Computed values

transition-state theory on r2SCAN+rVV10 predicts that one NO molecule in BPSG dielectric containing three boron and two phosphorus atoms per 14 silicon atoms (represented by Si28B6P4O75) (at one cell's bottleneck, in a ring of 7 Si, 1 B, 1 P and 9 O atoms, centred 2.21 Å from the nearest atom of the undisturbed glass, closest contact N to B 2.52 Å) (remark: not checked against measurements; the glass is a bond-switching model; the search can miss sites where the gas takes an electron or reacts; uncertain by an order of magnitude or more; a real film may be far more permeable) has a log10 of the permeability in mol/(m s Pa) (that cell's, dilute gas, 25 °C) of -22.7, a log10 of the permeability in mol/(m s Pa) (that cell's, dilute gas, 200 °C) of -20.0, a log10 of the permeability in mol/(m s Pa) (that cell's, dilute gas, 400 °C) of -18.5 and a log10 of the permeability in mol/(m s Pa) (that cell's, dilute gas, 900 °C) of -16.9.

transition-state theory on r2SCAN+rVV10 gives one HF molecule in amorphous GeSe2 (at one cell's bottleneck, centred 2.07 Å from the nearest atom of the undisturbed glass, closest contact H to Se 2.05 Å) (remark: not checked against measurements; a learned potential made the glass; a lower path may be missing; uncertain by an order of magnitude or more; a real film may be far more permeable) a log10 of the permeability in mol/(m s Pa) (that cell's, dilute gas, 200 °C) of -16.5 and a log10 of the permeability in mol/(m s Pa) (that cell's, dilute gas, 400 °C) of -15.9.

transition-state theory on r2SCAN on r2SCAN+rVV10 geometries gives one NH3 molecule in TiSi2O6 (amorphous) (remark: not checked against measurements; a learned potential made the glass; may hold only below about 10^-7 Pa; uncertain by an order of magnitude or more; a real film may be far more permeable; in some cells one of the path's saddles is unconfirmed, so the barrier may be too low, or a lower path may be missing, or counted from a lower form of the glass) a log10 of the permeability in mol/(m s Pa) (dilute gas, 25 °C, median over 5 cells) of -27.3.

transition-state theory on r2SCAN+rVV10 gives one HF molecule in GeO2 (amorphous) (at the bottleneck of one simulation cell, centered 1.33 Å from the nearest atom of the unperturbed glass, shortest guest–host contact H···O 1.31 Å) (remark: not checked against measurements; a learned potential made the glass; may hold only below about 10^1 Pa; the gas reacts beyond the saddle; one of the path's saddles is unconfirmed, so the barrier may be too low; uncertain by an order of magnitude or more; a real film may be far more permeable) a log10 of the permeability in mol/(m s Pa) (that cell's, dilute gas, 25 °C) of -17.9.

transition-state theory on r2SCAN+rVV10 gives one NO molecule in As2Se3 (amorphous) (at the bottleneck of one simulation cell, centered 1.89 Å from the nearest atom of the unperturbed glass, shortest guest–host contact N···As 2.17 Å) (remark: not checked against measurements; a learned potential made the glass; the search can miss sites where the gas takes an electron or reacts; what the saddle joins is unconfirmed; the gas is partly an ion, which semilocal DFT favours; uncertain by an order of magnitude or more; a real film may be far more permeable) a log10 of the permeability in mol/(m s Pa) (that cell's, dilute gas, 25 °C) of -24.7, a log10 of the permeability in mol/(m s Pa) (that cell's, dilute gas, 200 °C) of -21.3 and a log10 of the permeability in mol/(m s Pa) (that cell's, dilute gas, 400 °C) of -19.5.

transition-state theory on r2SCAN+rVV10 predicts that one H2O molecule in B-doped silica glass with B/Si = 4/15 (simulated as Si30B8O72) (remark: not checked against measurements; the glass is a bond-switching model; may hold only below about 10^5 Pa; uncertain by an order of magnitude or more; a real film may be far more permeable; in some cells what the saddle joins is unconfirmed, or the barrier is only a lower bound for its path, or a lower path may be missing) has a log10 of the permeability in mol/(m s Pa) (dilute gas, 25 °C, median over 5 cells) of -19.7.

transition-state theory on r2SCAN+rVV10 gives one N2 molecule in HfAl2O5 (amorphous) (at one cell's bottleneck, in a ring of 3 Al, 1 Hf and 4 O atoms, centred 1.99 Å from the nearest atom of the undisturbed glass, closest contact N to O 2.11 Å) (remark: not checked against measurements; a learned potential made the glass; bonds of the glass change; for the intact gas, which may also react with the glass; the gas is partly an ion, which semilocal DFT favours; a lower path may be missing; uncertain by an order of magnitude or more; a real film may be far more permeable) a log10 of the permeability in mol/(m s Pa) (that cell's, dilute gas, 25 °C) of -95.4, a log10 of the permeability in mol/(m s Pa) (that cell's, dilute gas, 200 °C) of -66.1 and a log10 of the permeability in mol/(m s Pa) (that cell's, dilute gas, 400 °C) of -51.2.

transition-state theory on r2SCAN+rVV10 predicts that one Kr atom in GeS2 (amorphous) (at the bottleneck of one simulation cell, centered 2.36 Å from the nearest atom of the unperturbed glass, shortest guest–host contact Kr···S 3.19 Å) (remark: not checked against measurements; a learned potential made the glass; what the saddle joins is unconfirmed; the barrier is only a lower bound for its path; uncertain by an order of magnitude or more; a real film may be far more permeable) has a log10 of the permeability in mol/(m s Pa) (that cell's, dilute gas, 25 °C) of -28.1, a log10 of the permeability in mol/(m s Pa) (that cell's, dilute gas, 200 °C) of -22.9 and a log10 of the permeability in mol/(m s Pa) (that cell's, dilute gas, 400 °C) of -20.3.

transition-state theory on r2SCAN+rVV10 predicts that one Ne atom in Al3O3N (amorphous) (remark: not checked against measurements; a learned potential made the glass; uncertain by an order of magnitude or more; a real film may be far more permeable; in some cells the top is approximate, as no saddle converged, or what the saddle joins is unconfirmed, or the barrier is only a lower bound for its path) has a log10 of the permeability in mol/(m s Pa) (dilute gas, 25 °C, median over 5 cells) of -64.4, a log10 of the permeability in mol/(m s Pa) (dilute gas, 200 °C, median over 5 cells) of -45.8 and a log10 of the permeability in mol/(m s Pa) (dilute gas, 400 °C, median over 5 cells) of -36.4.

transition-state theory on r2SCAN+rVV10 gives one H2O molecule in Si27C18O45H54 model of organosilicate glass (SiCOH) with a methyl-to-silicon ratio of 2:3 (at one cell's bottleneck, in a ring of 12 Si and 12 O atoms, centred 2.22 Å from the nearest atom of the undisturbed glass, closest contact H to H 1.95 Å) (remark: not checked against measurements; the glass is a bond-switching model; a lower path may be missing; uncertain by an order of magnitude or more; a real film may be far more permeable) a log10 of the permeability in mol/(m s Pa) (that cell's, dilute gas, 200 °C) of -16.1 and a log10 of the permeability in mol/(m s Pa) (that cell's, dilute gas, 400 °C) of -15.7.

transition-state theory on r2SCAN+rVV10 predicts that one triplet O2 molecule in Na2Si2O5 (amorphous) (at one cell's bottleneck, in a ring of 3 Na, 3 Si and 6 O atoms, centred 1.8 Å from the nearest atom of the undisturbed glass, closest contact O to Na 2.35 Å) (remark: not checked against measurements; a learned potential made the glass; bonds of the glass change; the search can miss sites where the gas takes an electron or reacts; one of the path's saddles is unconfirmed, so the barrier may be too low; uncertain by an order of magnitude or more; a real film may be far more permeable) has a log10 of the permeability in mol/(m s Pa) (that cell's, dilute gas, 25 °C) of -27.9, a log10 of the permeability in mol/(m s Pa) (that cell's, dilute gas, 200 °C) of -23.2 and a log10 of the permeability in mol/(m s Pa) (that cell's, dilute gas, 400 °C) of -20.7.

transition-state theory on r2SCAN+rVV10 predicts that one Kr atom in amorphous Al2SiO5 (at one cell's bottleneck, in a ring of 4 Al, 2 Si and 6 O atoms, centred 1.93 Å from the nearest atom of the undisturbed glass, closest contact Kr to O 2.62 Å) (remark: not checked against measurements; a learned potential made the glass; bonds of the glass change; one of the path's saddles is unconfirmed, so the barrier may be too low; uncertain by an order of magnitude or more; a real film may be far more permeable) has a log10 of the permeability in mol/(m s Pa) (that cell's, dilute gas, 25 °C) of -68.1, a log10 of the permeability in mol/(m s Pa) (that cell's, dilute gas, 200 °C) of -48.2, a log10 of the permeability in mol/(m s Pa) (that cell's, dilute gas, 400 °C) of -38.1 and a log10 of the permeability in mol/(m s Pa) (that cell's, dilute gas, 900 °C) of -27.9.

transition-state theory on r2SCAN+rVV10 gives one CO molecule in amorphous SiOCN with 11% H (modelled as Si40O40N18C10H14) (at one cell's bottleneck, in a ring of 8 Si, 2 C, 1 N and 5 O atoms, centred 1.94 Å from the nearest atom of the undisturbed glass, closest contact C to H 2.32 Å) (remark: not checked against measurements; the glass is a bond-switching model; for the intact gas, which may also react with the glass; uncertain by an order of magnitude or more; a real film may be far more permeable) a log10 of the permeability in mol/(m s Pa) (that cell's, dilute gas, 25 °C) of -32.8, a log10 of the permeability in mol/(m s Pa) (that cell's, dilute gas, 200 °C) of -26.4 and a log10 of the permeability in mol/(m s Pa) (that cell's, dilute gas, 400 °C) of -23.1.